AlBAs₂ in P3m1; PBE+D3(BJ); density 4.448 g/cm³; mean distance to the nearest neighbour 2.198 Å; lattice constant a 3.430 Å; mean distance from the As site to its 3 nearest neighbours 2.259 Å
GeSc₂Se₂Te₂ in I-4m2; DFT-r2SCAN; density 5.133 g/cm³; mean distance to the nearest neighbour 2.797 Å; lattice constant a 5.672 Å; lattice constant c 11.58 Å; mean distance from the Sc site to its 6 nearest neighbours 2.824 Å
La₂Co₂O₃Se₂ in I4/mmm, AFM, alternating (101) planes; DFT-PBEsol; density 7.181 g/cm³; mean distance to the nearest neighbour 2.270 Å
Sc3YIn2Ga3Sb9 in P31m; DFT-PBEsol; density 6.364 g/cm³; mean distance to the nearest neighbour 2.879 Å; lattice constant a 6.986 Å; lattice constant c 10.85 Å; mean distance from the Sb site to its 6 nearest neighbours 2.960 Å
Co₂GeSi in Pmn2₁; DFT-PBE; density 7.310 g/cm³; mean distance to the nearest neighbour 2.312 Å; lattice constant a 2.999 Å; lattice constant b 5.462 Å; lattice constant c 6.063 Å; mean distance from the Co site to its 10 nearest neighbours 2.548 Å
SbNbP₂Cl₂ in P-6m2; PBE+D3(BJ); density 4.061 g/cm³; mean distance to the nearest neighbour 2.652 Å; lattice constant a 3.702 Å; lattice constant c 11.97 Å; mean distance from the Nb site to its 6 nearest neighbours 2.444 Å
Hf₃Si₄N₇ in Immm; DFT-PBE; density 8.909 g/cm³; mean distance to the nearest neighbour 1.969 Å; lattice constant a 2.805 Å; lattice constant b 4.475 Å; lattice constant c 22.16 Å; mean distance from the Si site to its 6 nearest neighbours 2.038 Å
TiWO5 in Amm2; DFT-PBEsol; density 5.728 g/cm³; mean distance to the nearest neighbour 1.876 Å; lattice constant a 3.757 Å; lattice constant b 3.791 Å; mean distance from the Ti site to its 6 nearest neighbours 1.995 Å